Calculated properties

Calculations on gaseous TeCl3 (name: tellurium trichloride) with G0W0@ωB97X-D3(BJ)//ωB97X-D3(BJ) (remark: not checked against measurements) yield a BE of occupied level 7 (levels counted from the highest, degeneracies grouped) of 12.3 eV, a BE of occupied level 8 (levels counted from the highest, degeneracies grouped) of 12.9 eV, a BE of occupied level 9 (levels counted from the highest, degeneracies grouped) of 13.3 eV, a BE of occupied level 10 (levels counted from the highest, degeneracies grouped) of 13.9 eV, a BE of occupied level 11 (levels counted from the highest, degeneracies grouped) of 14.6 eV and a BE of occupied level 12 (levels counted from the highest, degeneracies grouped) of 14.8 eV.
With r²SCAN + T-matrix and Boltzmann transport, we obtain for a N interstitial defect in β-Ga2O3 (uncharged, 1 unpaired spin per defect, 1×10^20 defects per cm³, mean over directions) (remark: this method missed its lab check; leaves out scattering by the defect's spin or reorientation) a κL (300 K, boundary MFP 20 nm) of 5.54 W/m·K, a κL (300 K, boundary MFP 100 nm) of 8.90 W/m·K and a κL (300 K, boundary MFP 1000 nm) of 13.6 W/m·K.
Calculations on a Zn atom (bonded to 4 O; 3.92 Å from the defect) at interstitial H (charge -1; as H on metal; nearest metals In at 1.8 Å, Zn at 2.0 Å, Ga at 2.7 Å, In at 2.8 Å and Zn at 2.9 Å) in amorphous In-Ga-Zn-O (In:Ga:Zn = 3:1:2) with r²SCAN (remark: such values missed their lab check; a learned potential made the glass; usually not the lowest form at this charge; includes a lasting rearrangement of the glass) yield a nuclear quadrupole coupling constant C_Q of ⁶⁷Zn of -20.1 MHz and an EFG asymmetry parameter η of 0.72.
Calculations on decomposition of adsorbed Cu(CH3N(CH3)CH2C(CH3)O) to Cu* plus CH3N(CH3)CH2C(CH3)O* on the θ-CuAl2(101) surface terminated by Al and Cu with r²SCAN+rVV10//rev-vdW-DF2 (remark: this method puts whole depositions too far uphill) yield a ΔE_rxn (species adsorbed separately) of -0.38 eV.
Calculations on one H atom captured in an O vacancy in a-InAlZnO_x (In:Al:Zn = 3:1:2) with r²SCAN (remark: a learned potential made the glass; not checked against measurements; the RPA puts such levels lower in energy; some of its traps are shallow in r2SCAN, and may ionise in a larger cell; at some sites another trap is over 1 eV lower) yield a transition energy E(+1/-1), standard deviation over sites of 0.16 eV and a SD of the (+1/-1) CTL over sites, with any downhill hop taken in both charge states of 0.20 eV.
Calculations on the etch step *Ga + *NH + HF(g) + HF(g) → *Ga-F + *NH-H + HF(g) (HF splitting its H-F bond over Ga and NH, with a second HF as the proton's relay) on GaN(10-10), with one NH2 on each top Ga and one H on each top N (0.99 nm² cell) with rev-vdW-DF2//r²SCAN+rVV10 (remark: not checked against measurements; other bonds change too) yield a ΔE (separated reactants → separated products) of -0.29 eV.
Calculations on interstitial C next to a vacancy of Ti in Al2Ti (Cmmm) (with the a axis shorter than b) with LAK + defect scattering theory (remark: not checked against measurements) yield a Δρ0,avg/c in the dilute limit of 49.8 μΩ cm per at.%.
With r²SCAN+rVV10, we obtain for a single P adatom on monolayer h-BN (remark: functionals disagree on its spin) a d_min(adatom–B) at the lowest-energy adsorption site of 3.47 Å, a vertical distance above the outermost atom of the clean surface, at the minimum-energy site of 3.36 Å, a Bader charge at the most stable site of 0.01 e and an unsigned Hirshfeld spin moment of the adatom in its ground-state adsorption site of 2.88 Bohr magnetons.
With r²SCAN-D4/SMD//B3LYP-D4, we obtain for the aqueous cleavage of the Si-Si bond of SiH3-SiH3 (a cluster model of silicon) by HF2⁻ (2 further explicit waters, etchant at 1 mol/L, a second alternative to the lowest path found, associative path) (remark: this method missed its lab check) a Gibbs energy of activation at 25 °C taken as the largest increase from the reactants or any preceding minimum of 104.2 kJ mol⁻¹.
With PBEsol ΔSCF on r²SCAN+rVV10 geometries, we obtain for a C atom (in C8H23N2Si; bonded to 3 H and C; one of 4 alike) of reacted SiH2(NEt2)2 (turned into C8H23N2Si (with H from the slab, on Ga and O)) on amorphous InGaZnO4 with 6.9 OH groups/nm² (adsorbed at a surface density of 0.43 × 10¹⁴ per cm²) (remark: not checked against measurements; one small patch, and a learned potential made the glass; the surface is metastable, as it has a lower form; other products may be lower) a carbon 1s binding-energy shift relative to gas-phase SiH2[N(C2H5)2]2 C bonded to 3 H and C of -0.42 eV.
With r²SCAN+rVV10, we obtain for the reaction La-O + H2 → La-H + H-O of one molecule with one La-O bond in LaAlO3 glass (one representative scissile bond (2.64 Å), attacked La centre bound to 7 O, leaving-group O bound to 2 Al and 1 La at 92° and 113° to the scissile bond) (remark: this method missed its lab check on reaction energies; a learned potential made the glass; other bonds change too; the search is unsure in glasses with a metal; the attacked bond doesn't fully break) an energy of reaction from the separated gas molecule and glass, negative when energetically favored of 1.42 eV.
Calculations on an O atom (bonded to 1 In and 2 Ga at 1.87 to 2.08 Å) in amorphous oxide of In and Ga in the atomic ratio 1:2 (no defects, quench #6) with r²SCAN with semicore states (remark: such values missed their lab check; a learned potential made the glass) yield a C_Q (e²qQ/h) of ¹⁷O of 5.60 MHz.